Computed values

With r2SCAN+D3(BJ), we obtain for hexagonal O2Sc3Sn (P63/mmc) an average volume per atom of 14.5 Å^3/atom.
As measured, unstrained YCuO2 (phase not stated) has an optical gap of 3.5 eV. With LAK, we obtain for 2H-YCuO2 (P63/mmc) (-1.2% biaxial strain in the (10-10) plane) a calculated band gap of 2.95 eV.
With r2SCANh, we obtain for cubic C3Sc4 (I-43d) ((110) in-plane biaxial strain of -2.4%) a calculated smallest direct gap of 0.924 eV.
Calculations on orthorhombic CrHfN4Ti2 (Cmmm) with PBEsol yield a polycrystalline P-wave velocity of 8.046 km s⁻¹, a speed of sound (shear waves, polycrystal) of 4.736 km s⁻¹ and an elastic Debye temperature θD of 736.3 K.
Calculations on tetragonal AlIn2Se4 (P-42c) with PBEsol yield a density of electronic states g(E) within roughly 0.4 eV on either side of the Fermi level of 0.337 states/eV per atom and an E − E(I-42m ordering) of 26.64 meV atom⁻¹.
Calculations on fcc Ar (Fm-3m) (at 6 GPa) with r2SCAN+D3(BJ) yield an average volume per atom of 24.2 Å^3/atom.
With r2SCAN, we obtain for FePd2Al3 (P4/mmm) an elastic constant C33 of 206.8 GPa, an elastic constant C44 of 105.2 GPa, a ν_VRH of 0.317, a polycrystalline P-wave velocity of 6.189 km s⁻¹, a speed of sound (shear waves, polycrystal) of 3.206 km s⁻¹ and an elastic Debye temperature θD of 451.5 K.
Calculations on TaNi7 (I4/mmm) with EAM (force field) (remark: without LO-TO splitting) yield a highest-frequency Γ mode without LO–TO splitting of 307 cm-1.
With vdW-DF2, we obtain for α-krypton(II) fluoride (I4/mmm) (under an applied pressure of 4 GPa) a conduction-band effective mass of 0.87 m0.
In experiments on LaF3 (P-3c1), the band gap is 9.7 eV. Calculations on hexagonal LaF3 (lanthanum(III) fluoride) (P63/m) with HSE06 yield a calculated band gap of 9.93 eV.
Calculations on rhombohedral Ge3S2Se3Sn2 (R3m) with PBEsol (remark: doubtful: it relaxed to a cell whose proportions differ from the given one's by over 8%) yield an average volume per atom of 22.5 Å^3/atom.
Calculations on triclinic GeHg3O4 (P1) with r2SCAN yield a formation energy of -0.86 eV/atom.